First-principles data

At the r2SCAN+rVV10 level, the reaction Cl* + H* → HCl(g) (recombinative desorption) at the two atoms of one dimer (Si-Cl and Si-H) on otherwise clean Si (001)-2×1 surface with +1.5% in-plane lattice strain (2.44 nm² cell) (remark: not checked against measurements) shows a reaction energy (to the separated products) of 2.95 eV, a reaction energy (to the adsorbed products, before desorption) of 2.84 eV and a desorption energy of the gaseous product of 0.10 eV.
At the r2SCAN level, a Zn atom (bonded to 5 O; 2.75 Å from the defect) at an O vacancy holding one H (charge +1; as H on metal; the missing O was bonded to 3 In and 1 Zn; nearest metals Zn at 1.9 Å, In at 2.2 Å, In at 2.6 Å, In at 2.7 Å and Zn at 2.7 Å) in non-crystalline In-Zn oxide of metal composition In:Zn = 1:1 (remark: not checked against measurements; a learned potential made the glass; without the cell's charged background, about 0.2 eV higher per unit of positive charge; with the core hole its sign may differ) shows an initial-state Zn 1s binding-energy shift (relative to its element's mean in the defect-free film) of -0.21 eV and an initial-state Zn 1s binding-energy shift (relative to the same atom without the defect) of 0.16 eV.
According to B3LYP-D4/C-PCM, the transition state in the aqueous cleavage of the Zr-O bond of Zr(OH)3-OZr(OH)3 (a cluster model of ZrO2) by OH⁻ (3 further explicit waters, etchant at 1 mol/L, hydrolysis; at this point: Zr-O breaks) has a Zr-O distance (bond to the leaving group) of 3.104 Å and a magnitude of the imaginary frequency of 111 cm-1.
According to rev-vdW-DF2, the NH<sub>2</sub> adsorbate on Ru(0001) precovered with ethylcyclopentadienyl at an areal density of 1.3 nm⁻² (1.59 nm² cell) (remark: this method missed its lab check on clean surfaces; the clean surface's cell may differ in width) has a change in adsorption energy from the clean surface (positive if weaker) of 0.11 eV.
At the HSE06 level, As on Si's site next to a vacancy of C in 4H-SiC (P63mc) (4H polytype, charge +2, spin 1/2, on the hexagonal site of C and the hexagonal site of Si, about C3v symmetry) shows a net spin on all the As atoms of 0.23 electrons, a net spin on all the C atoms of 0.31 electrons and a net spin on all the Si atoms of 0.46 electrons.
According to r2SCAN, missing oxygen atom in amorphous In-Ga oxide with an In-to-Ga atomic ratio of 1:1 (180-atom sample no. 3, Fermi level at the conduction band minimum, against ½O2) (remark: a learned potential made the glass; not checked against measurements) has a formation energy at the most stable site (charge 0) of 2.73 eV.
At the LAK on r2SCAN geometries level, an O atom (bonded to 3 In; to 3 In and 1 Ga without the defect; 3.67 Å from the defect) at interstitial H (charge -1; as a hydroxyl; nearest metals In at 2.5 Å, Zn at 2.6 Å, In at 2.7 Å, In at 2.7 Å and In at 3.0 Å) in amorphous InGaZnO_x (In/Ga/Zn molar ratio 4/1/1) (remark: such values missed their lab check; a learned potential made the glass; it may ionize in a larger cell; metals trap two of the electrons, and in HSE06 such forms are almost never as stable as charge +1) shows a quadrupole coupling C_Q of ¹⁷O of 4.77 MHz.
At the LDA on r2SCAN geometries level, the (111) coherent twin boundary in AsB (F-43m) (a rotation twin, under 2% compressive biaxial strain in the plane) shows a step in an electron's potential energy across the fault (going towards the cation face) of -0.019 eV.
According to r2SCAN+rVV10, the band of the C-H stretch of CH3 bonded to N (the 2nd highest in wavenumber of 3 such; 2 modes per cell) at the reacting site after the step N-H* + Hf(NEtMe)4 → N-Hf(NEtMe)3* + HNEtMe on (10-10) face of AlN whose topmost Al atoms each carry one NH<sub>2</sub> and whose topmost N atoms each carry one H (0.9 nm² cell) (remark: noisy force constants; the product may have lower forms) has a harmonic wavenumber of the band's lowest mode of 2954 cm-1 and a harmonic wavenumber of the band's highest mode of 2970 cm-1.
At the RPBE on rescaled rev-vdW-DF2 geometries level, As in place of one Si atom in the top plane of the Si-terminated tetragonal WSi2(112) surface (remark: the same calculation in rev-vdW-DF2 missed its lab check on pure metals) shows a substitution energy (As taken from gaseous AsH3 minus 3/2 H2, Si returned to solid Si) of -0.94 eV and a segregation energy (from the like site 4.4 Å deep, negative if this site is favored) of -1.39 eV.
At the harmonic transition-state theory on RPBE//rev-vdW-DF2 level, C<sub>2</sub>H<sub>2</sub>* → 2 CH* on Si-terminated TaSi<sub>2</sub>(10-12) shows a log10 of the forward rate constant in s⁻¹ (200 °C) of 4.5, a log10 of the forward rate constant in s⁻¹ (300 °C) of 6.0, a log10 of the forward rate constant in s⁻¹ (400 °C) of 7.1, a log10 of the backward rate constant in s⁻¹ (300 °C, per site at unit coverages) of 2.7 and a log10 of the reaction probability per collision from the gas (300 °C) of 0.0.
According to LAK on r2SCAN geometries, an O atom (bonded to 3 In and 1 Ga; 3.78 Å from the defect) at interstitial H (charge +1; as a hydroxyl; nearest metals Ga at 2.3 Å, Zn at 2.5 Å, Zn at 2.7 Å, In at 2.8 Å and In at 3.5 Å) in a-InGaZnO<sub>4</sub> (cooling rate 270 K/ps) (remark: such values missed their lab check; a learned potential made the glass; includes a lasting rearrangement of the glass) has a quadrupole coupling C_Q of ¹⁷O of 2.44 MHz.